Simulation summary

According to r2SCAN on r2SCAN+rVV10 geometries, a surface Ir atom (bonded to 9 Ir, and to Cl of the adsorbate; level with the adsorbate-free surface's top heavy atom; one of 3 alike) beside the adsorbed product of the step TiCl4 → TiCl3* + Cl* on adsorbate-free Ir (111) facet (adsorbed at an areal density of 0.98/nm²) (remark: the product may have lower forms) has a Bader charge on Ir in the ground state of 0.05 e, a final-state partial charge on Ir from Bader analysis, including the charge of the core hole of -0.11 e and a peak-to-peak variation of the initial-state iridium 4f7/2 shift among like atoms of 0.10 eV.